First-principles data

solid Bi(C8H18PS2)3 (C8H18PS2 has SMILES CC(C)CP(=S)([S-])CC(C)C), molecular crystal, space group P21/c, 4 formula units per primitive cell; rev-vdW-DF2; ⟨Bi–S⟩ 2.828 Å; nearest S–H distance between neighboring molecules 2.70 Å; nearest H–H distance between neighbouring molecules 2.12 Å; nearest C–H distance between neighboring molecules 2.83 Å